First-principles data

Calculations on interstitial O at the dislocation whose line lies at 60° to its 1/2⟨110⟩ Burgers vector in Cu (Fm-3m) (Burgers vector b = 1/2⟨110⟩, ξ = ⟨110⟩, glide on (111), linear defect density of 1 per 7.6 Å) with PBEsol yield a bulk value of the shortest O bond length of 1.95 Å and a Löwdin charge of O in the bulk of -1.08 e.
Calculations on interstitial O at the perfect 60° dislocation in Si (Fd-3m) (Burgers vector 1/2⟨110⟩, line along ⟨110⟩, glide plane (111), core structure: glide set, with a 5/7 ring and its core atoms paired along the line, one defect per 15.4 Å of line) with r²SCAN yield a shortest interatomic distance from O in the bulk crystal (charge state 0) of 1.61 Å, a Lowdin charge of O, bulk defect in charge state 0 of -0.81 e and a V_rel in bulk (charge state 0) of 12.3 Å³.
Calculations on O on an interstitial site at the 90° (edge) 1/2⟨110⟩ dislocation in Ir (Fm-3m) (Burgers vector b = 1/2⟨110⟩, ξ = ⟨112⟩, glide on (111), linear defect density of 1 per 9.4 Å) with PBEsol yield a shortest bond length of O at the dislocation core of 1.99 Å, a Löwdin atomic charge of O at the dislocation core of -0.63 e, a distance from the dislocation core center to the most stable site of 3.4 Å and a ΔV/V (Voronoi) of its most favorable site in the clean core of 5.7 %.
Calculations on 30° Shockley partial dislocation with an O interstitial in Ge (Fd-3m) (Burgers vector 1/6⟨112⟩, line along ⟨110⟩, glide plane (111), core structure: glide set, with its core atoms paired along the line, one defect per 16.1 Å of line) with r²SCAN yield a shortest interatomic distance from O in the bulk crystal (charge state 0) of 1.77 Å, a Lowdin charge of O, bulk defect in charge state 0 of -0.75 e and a V_rel in bulk (charge state 0) of 13.6 Å³.